Computed values

* Pt5Zn2Si (Pbam, #55): DFT (r2SCAN) ε2^inter(3 eV) 12, ε2^inter(5 eV) 7.4